Calculated properties

WC run on CsSbO3 (Pm-3m), Sn substituting for Sb, 25% Sn finished: calculated gap between filled and empty levels = 0.000 eV